binary-encounter-Bethe (BEB) theory on G0W0 levels//ωB97X-D3(BJ) run on gaseous BOI, name: iodooxoboron (remark: not checked against measurements) finished: total electron-impact ionization cross section at 100 eV = 7.35 Å², total electron-impact ionization cross section at 200 eV = 5.76 Å², total electron-impact ionization cross section at 500 eV = 3.35 Å², total electron-impact ionization cross section at 1000 eV = 2.03 Å²
binary-encounter-Bethe (BEB) theory on G0W0 levels//ωB97X-D3(BJ) run on gaseous GeF2Cl, name: chlorodifluorogermyl radical (remark: not checked against measurements) finished: total electron-impact ionization cross section at 100 eV = 8.17 Å², total electron-impact ionization cross section at 200 eV = 6.86 Å², total electron-impact ionization cross section at 500 eV = 4.23 Å², total electron-impact ionization cross section at 1000 eV = 2.62 Å²
binary-encounter-Bethe (BEB) theory on G0W0 levels//ωB97X-D3(BJ) run on gaseous BEtCl2, name: dichloro(ethyl)borane (remark: not checked against measurements) finished: total electron-impact ionization cross section at 100 eV = 13.8 Å², total electron-impact ionization cross section at 200 eV = 10.7 Å², total electron-impact ionization cross section at 500 eV = 6.18 Å², total electron-impact ionization cross section at 1000 eV = 3.71 Å²
binary-encounter-Bethe (BEB) theory on G0W0 levels//ωB97X-D3(BJ) run on gaseous SnO2, name: tin dioxide (remark: not checked against measurements) finished: total electron-impact ionization cross section at 100 eV = 7.07 Å², total electron-impact ionization cross section at 200 eV = 5.77 Å², total electron-impact ionization cross section at 500 eV = 3.47 Å², total electron-impact ionization cross section at 1000 eV = 2.13 Å²
binary-encounter-Bethe (BEB) theory on G0W0 levels//ωB97X-D3(BJ) run on gaseous MeNO2, name: nitromethane (remark: not checked against measurements) finished: total electron-impact ionization cross section at 100 eV = 7.48 Å², total electron-impact ionization cross section at 200 eV = 6.40 Å², total electron-impact ionization cross section at 500 eV = 3.98 Å², total electron-impact ionization cross section at 1000 eV = 2.47 Å²
binary-encounter-Bethe (BEB) theory on G0W0 levels//ωB97X-D3(BJ) run on gaseous GeCl3(NHMe), name: trichloro(methylamino)germane (remark: not checked against measurements) finished: total electron-impact ionization cross section at 100 eV = 17.6 Å², total electron-impact ionization cross section at 200 eV = 13.7 Å², total electron-impact ionization cross section at 500 eV = 7.85 Å², total electron-impact ionization cross section at 1000 eV = 4.71 Å²
binary-encounter-Bethe (BEB) theory on G0W0 levels//ωB97X-D3(BJ) run on gaseous AlH2(OMe), name: dihydrido(methoxo)aluminium (remark: not checked against measurements) finished: total electron-impact ionization cross section at 100 eV = 8.23 Å², total electron-impact ionization cross section at 200 eV = 6.49 Å², total electron-impact ionization cross section at 500 eV = 3.79 Å², total electron-impact ionization cross section at 1000 eV = 2.29 Å²
binary-encounter-Bethe (BEB) theory on G0W0 levels//ωB97X-D3(BJ) run on gaseous BH2(SiH3), name: (silyl)borane (remark: not checked against measurements) finished: total electron-impact ionization cross section at 100 eV = 7.02 Å², total electron-impact ionization cross section at 200 eV = 5.19 Å², total electron-impact ionization cross section at 500 eV = 2.88 Å², total electron-impact ionization cross section at 1000 eV = 1.71 Å²
binary-encounter-Bethe (BEB) theory on G0W0 levels//ωB97X-D3(BJ) run on gaseous GeMe2F2, name: difluorodimethylgermane (remark: not checked against measurements) finished: total electron-impact ionization cross section at 100 eV = 10.9 Å², total electron-impact ionization cross section at 200 eV = 9.17 Å², total electron-impact ionization cross section at 500 eV = 5.63 Å², total electron-impact ionization cross section at 1000 eV = 3.47 Å²
binary-encounter-Bethe (BEB) theory on G0W0 levels//ωB97X-D3(BJ) run on gaseous CoF(OH), name: fluoro(hydroxo)cobalt (remark: not checked against measurements) finished: total electron-impact ionization cross section at 100 eV = 6.75 Å², total electron-impact ionization cross section at 200 eV = 6.29 Å², total electron-impact ionization cross section at 500 eV = 4.31 Å², total electron-impact ionization cross section at 1000 eV = 2.80 Å²
binary-encounter-Bethe (BEB) theory on G0W0 levels//ωB97X-D3(BJ) run on gaseous Al(SiH3)Cl2, name: dichloro(silyl)aluminium (remark: not checked against measurements) finished: total electron-impact ionization cross section at 100 eV = 13.2 Å², total electron-impact ionization cross section at 200 eV = 9.88 Å², total electron-impact ionization cross section at 500 eV = 5.51 Å², total electron-impact ionization cross section at 1000 eV = 3.27 Å²
binary-encounter-Bethe (BEB) theory on G0W0 levels//ωB97X-D3(BJ) run on gaseous GaMe2F, name: fluorodimethylgallium (remark: not checked against measurements) finished: total electron-impact ionization cross section at 100 eV = 10.3 Å², total electron-impact ionization cross section at 200 eV = 8.66 Å², total electron-impact ionization cross section at 500 eV = 5.47 Å², total electron-impact ionization cross section at 1000 eV = 3.46 Å²
binary-encounter-Bethe (BEB) theory on G0W0 levels//ωB97X-D3(BJ) run on gaseous NbCl5(OH2), name: aquapentachloroniobium (remark: not checked against measurements) finished: total electron-impact ionization cross section at 100 eV = 23.4 Å², total electron-impact ionization cross section at 200 eV = 18.2 Å², total electron-impact ionization cross section at 500 eV = 10.5 Å², total electron-impact ionization cross section at 1000 eV = 6.34 Å²
binary-encounter-Bethe (BEB) theory on G0W0 levels//ωB97X-D3(BJ) run on gaseous AsH2(OiPr), name: isopropoxyarsine (remark: not checked against measurements) finished: total electron-impact ionization cross section at 100 eV = 14.6 Å², total electron-impact ionization cross section at 200 eV = 11.5 Å², total electron-impact ionization cross section at 500 eV = 6.70 Å², total electron-impact ionization cross section at 1000 eV = 4.05 Å²
binary-encounter-Bethe (BEB) theory on G0W0 levels//ωB97X-D3(BJ) run on gaseous SiN, name: silicon mononitride (remark: not checked against measurements) finished: total electron-impact ionization cross section at 100 eV = 5.11 Å², total electron-impact ionization cross section at 200 eV = 3.91 Å², total electron-impact ionization cross section at 500 eV = 2.23 Å², total electron-impact ionization cross section at 1000 eV = 1.33 Å²
binary-encounter-Bethe (BEB) theory on G0W0 levels//ωB97X-D3(BJ) run on gaseous SiF3(OAc), name: (acetato)trifluorosilane (remark: not checked against measurements) finished: total electron-impact ionization cross section at 100 eV = 12.6 Å², total electron-impact ionization cross section at 200 eV = 11.1 Å², total electron-impact ionization cross section at 500 eV = 7.13 Å², total electron-impact ionization cross section at 1000 eV = 4.48 Å²
binary-encounter-Bethe (BEB) theory on G0W0 levels//ωB97X-D3(BJ) run on gaseous TaO2Cl, name: chlorodioxotantalum (remark: not checked against measurements) finished: total electron-impact ionization cross section at 100 eV = 10.9 Å², total electron-impact ionization cross section at 200 eV = 8.95 Å², total electron-impact ionization cross section at 500 eV = 5.41 Å², total electron-impact ionization cross section at 1000 eV = 3.32 Å²
binary-encounter-Bethe (BEB) theory on G0W0 levels//ωB97X-D3(BJ) run on gaseous CFCl, name: chlorofluoromethylene (remark: not checked against measurements) finished: total electron-impact ionization cross section at 100 eV = 5.96 Å², total electron-impact ionization cross section at 200 eV = 4.95 Å², total electron-impact ionization cross section at 500 eV = 3.02 Å², total electron-impact ionization cross section at 1000 eV = 1.86 Å²
binary-encounter-Bethe (BEB) theory on G0W0 levels//ωB97X-D3(BJ) run on gaseous WO2(OH)(OtBu), name: (tert-butoxo)(hydroxo)dioxotungsten (remark: not checked against measurements) finished: total electron-impact ionization cross section at 100 eV = 22.0 Å², total electron-impact ionization cross section at 200 eV = 18.2 Å², total electron-impact ionization cross section at 500 eV = 11.1 Å², total electron-impact ionization cross section at 1000 eV = 6.81 Å²
binary-encounter-Bethe (BEB) theory on G0W0 levels//ωB97X-D3(BJ) run on gaseous TaCl4(O2CH), name: tetrachloro(formato)tantalum (remark: not checked against measurements) finished: total electron-impact ionization cross section at 100 eV = 21.7 Å², total electron-impact ionization cross section at 200 eV = 17.3 Å², total electron-impact ionization cross section at 500 eV = 10.2 Å², total electron-impact ionization cross section at 1000 eV = 6.20 Å²
binary-encounter-Bethe (BEB) theory on G0W0 levels//ωB97X-D3(BJ) run on gaseous GeOI2, name: diiodooxogermanium (remark: not checked against measurements) finished: total electron-impact ionization cross section at 100 eV = 13.9 Å², total electron-impact ionization cross section at 200 eV = 10.4 Å², total electron-impact ionization cross section at 500 eV = 5.88 Å², total electron-impact ionization cross section at 1000 eV = 3.50 Å²
binary-encounter-Bethe (BEB) theory on G0W0 levels//ωB97X-D3(BJ) run on gaseous Cd(OH)2, name: dihydroxocadmium (remark: not checked against measurements) finished: total electron-impact ionization cross section at 100 eV = 8.88 Å², total electron-impact ionization cross section at 200 eV = 7.72 Å², total electron-impact ionization cross section at 500 eV = 4.92 Å², total electron-impact ionization cross section at 1000 eV = 3.09 Å²
binary-encounter-Bethe (BEB) theory on G0W0 levels//ωB97X-D3(BJ) run on gaseous Al(SH)3, name: tris(sulfanyl)aluminium (remark: not checked against measurements) finished: total electron-impact ionization cross section at 100 eV = 14.2 Å², total electron-impact ionization cross section at 200 eV = 10.5 Å², total electron-impact ionization cross section at 500 eV = 5.79 Å², total electron-impact ionization cross section at 1000 eV = 3.42 Å²
binary-encounter-Bethe (BEB) theory on G0W0 levels//ωB97X-D3(BJ) run on gaseous MoMeCl5, name: pentachloro(methyl)molybdenum (remark: not checked against measurements) finished: total electron-impact ionization cross section at 100 eV = 24.7 Å², total electron-impact ionization cross section at 200 eV = 19.1 Å², total electron-impact ionization cross section at 500 eV = 11.0 Å², total electron-impact ionization cross section at 1000 eV = 6.57 Å²
binary-encounter-Bethe (BEB) theory on G0W0 levels//ωB97X-D3(BJ) run on gaseous SiH3(nBu), name: butylsilane (remark: not checked against measurements) finished: total electron-impact ionization cross section at 100 eV = 15.6 Å², total electron-impact ionization cross section at 200 eV = 12.0 Å², total electron-impact ionization cross section at 500 eV = 6.88 Å², total electron-impact ionization cross section at 1000 eV = 4.13 Å²
binary-encounter-Bethe (BEB) theory on G0W0 levels//ωB97X-D3(BJ) run on gaseous Si(OH)(OEt)3, name: triethoxy(hydroxy)silane (remark: not checked against measurements) finished: total electron-impact ionization cross section at 100 eV = 26.9 Å², total electron-impact ionization cross section at 200 eV = 21.9 Å², total electron-impact ionization cross section at 500 eV = 13.1 Å², total electron-impact ionization cross section at 1000 eV = 8.02 Å²
binary-encounter-Bethe (BEB) theory on G0W0 levels//ωB97X-D3(BJ) run on gaseous PbF3, name: lead trifluoride (remark: not checked against measurements; too low, as an outer core shell is left out) finished: total electron-impact ionization cross section at 100 eV = 7.15 Å², total electron-impact ionization cross section at 200 eV = 6.33 Å², total electron-impact ionization cross section at 500 eV = 4.08 Å², total electron-impact ionization cross section at 1000 eV = 2.57 Å²
binary-encounter-Bethe (BEB) theory on G0W0 levels//ωB97X-D3(BJ) run on gaseous GaH2F, name: fluorodihydridogallium (remark: not checked against measurements) finished: total electron-impact ionization cross section at 100 eV = 4.94 Å², total electron-impact ionization cross section at 200 eV = 4.41 Å², total electron-impact ionization cross section at 500 eV = 2.96 Å², total electron-impact ionization cross section at 1000 eV = 1.93 Å²
binary-encounter-Bethe (BEB) theory on G0W0 levels//ωB97X-D3(BJ) run on gaseous Si(iBu)F3, name: trifluoro(isobutyl)silane (remark: not checked against measurements) finished: total electron-impact ionization cross section at 100 eV = 16.4 Å², total electron-impact ionization cross section at 200 eV = 13.7 Å², total electron-impact ionization cross section at 500 eV = 8.44 Å², total electron-impact ionization cross section at 1000 eV = 5.21 Å²
binary-encounter-Bethe (BEB) theory on G0W0 levels//ωB97X-D3(BJ) run on gaseous GeO(OH), name: hydroxooxogermanium (remark: not checked against measurements) finished: total electron-impact ionization cross section at 100 eV = 6.72 Å², total electron-impact ionization cross section at 200 eV = 5.54 Å², total electron-impact ionization cross section at 500 eV = 3.35 Å², total electron-impact ionization cross section at 1000 eV = 2.06 Å²